Computed values

Ga4Mn3YO12 (space group Im-3, cubic) was studied in PBEsol (remark: not the ground state), where its energy of formation equals -2.0 eV per atom.
Within PBEsol, tetragonal PtAu<sub>3</sub> (space group I4/mmm, #139) is found to have an energy of formation of 0.0 eV per atom.
Hf2Mn3Fe (space group P63/mmc) was studied in PET-OMat-S (machine-learned potential), where its energy of formation equals -0.3 eV per atom.
monoclinic Nb<sub>5</sub>Fe (space group C2/m, #12) was studied in HSE06, where its energy of formation equals 0.1 eV per atom.
tetragonal Ru<sub>2</sub>CoNi<sub>2</sub>Al<sub>5</sub> (space group P4/mmm, #123) was studied in HSE06 (remark: doubtful: it includes the strain energy of another functional's geometry), where its energy of formation equals -0.8 eV per atom.
Within MACE-MPA-0 (machine-learned potential), rhombohedral RhCu<sub>5</sub> (space group R32, #155) is found to have an energy of formation of 0.0 eV per atom.
Within LDA, orthorhombic AgCu<sub>2</sub>PS<sub>4</sub> (space group Pmn2<sub>1</sub>, #31) (remark: doubtful: it includes the strain energy of another functional's geometry) is found to have an energy of formation of -0.3 eV per atom.
Within r2SCAN+rVV10, a nanosheet of monoclinic NbW<sub>2</sub>S<sub>4</sub>Te<sub>2</sub> (space group Cm, #8) (1 layer) is found to have an energy of formation of -0.7 eV per atom.
tetragonal CaRh<sub>2</sub>Ge<sub>2</sub> (space group I4/mmm, #139) was studied in LDA (remark: doubtful: it includes the strain energy of another functional's geometry), where its energy of formation equals -0.8 eV per atom.
Within MS1, tetragonal ordered Ba<sub>0.8</sub>Sr<sub>0.2</sub>Zn (space group P4/mmm, #123) (remark: doubtful: it includes the strain energy of another functional's geometry) is found to have an energy of formation of -0.1 eV per atom.
monoclinic MnPtRhPd<sub>6</sub> (space group Cm, #8) was studied in PBEsol (remark: not the ground state), where its energy of formation equals -0.1 eV per atom.
Within PBEsol+D3(BJ), cubic ordered Ba<sub>4</sub>As<sub>2</sub>Se<sub>0.5</sub>S<sub>0.5</sub> (space group F-43m, #216) is found to have an energy of formation of -1.3 eV per atom.
triclinic ordered Ta<sub>0.5</sub>Nb<sub>0.5</sub>As<sub>1.75</sub>P<sub>0.25</sub> (space group P1, #1) was studied in PBEsol, where its energy of formation equals -0.6 eV per atom.
monoclinic Ba<sub>2</sub>CaAlGaP<sub>4</sub> (space group Cm, #8) was studied in PBEsol+D3 (remark: doubtful: it includes the strain energy of another functional's geometry), where its energy of formation equals -1.0 eV per atom.
Within rVV10, hexagonal TaSnSe<sub>2</sub> (space group P-6m2, #187) (remark: doubtful: it includes the strain energy of another functional's geometry) is found to have an energy of formation of -0.6 eV per atom.
Within PBEsol, monoclinic ordered In<sub>0.5</sub>Ga<sub>1.5</sub>SbBi (space group C2, #5) is found to have an energy of formation of 0.0 eV per atom.